DFT results

compound; space group; method; N(E) within ~0.2 eV of E_F [states/eV per atom]; degree of spin polarisation around E_F [%]; highest spin magnetic moment among all atomic sites [μ_B]
EuMg5; P6/mmm; LDA; 0.839; 28.40; 6.796